Simulation summary

formula, space group, functional, result
CaMgO2 (calcium magnesium oxide), Pmmn, r2SCAN shifted to the HSE06 gap, refractive index n (λ → ∞) 1.79; ε∞ 3.21; refractive index at a wavelength of 589 nm 1.81; Δn (long-wavelength limit) 0.016; 589 nm birefringence 0.017; Abbe number 48
BaSr2PbBr8 (barium strontium lead bromide), Pmmm, r2SCAN+rVV10 shifted to the HSE06 gap, refractive index n (λ → ∞) 1.93; ε∞ 3.71; refractive index at a wavelength of 589 nm 1.98; Δn (long-wavelength limit) 0.008; 589 nm birefringence 0.010; Abbe number 23
MgNiCo5O12 (magnesium nickel cobalt oxide), P1, r2SCAN+U+rVV10 shifted to the HSE06 gap, refractive index n (λ → ∞) 2.68; ε∞ 7.17; refractive index at a wavelength of 589 nm 3.01; Δn (long-wavelength limit) 0.551; 589 nm birefringence 0.730; photon energy hν at the 1 per micron onset of direct absorption 2.55 eV
MnSnO3 (manganese tin oxide), C2/c, r2SCAN+U shifted to the HSE06 gap, refractive index n (λ → ∞) 1.92; ε∞ 3.69; refractive index at a wavelength of 589 nm 1.97; Δn (long-wavelength limit) 0.027; 589 nm birefringence 0.031; photon energy hν at the 1 per micron onset of direct absorption 3.20 eV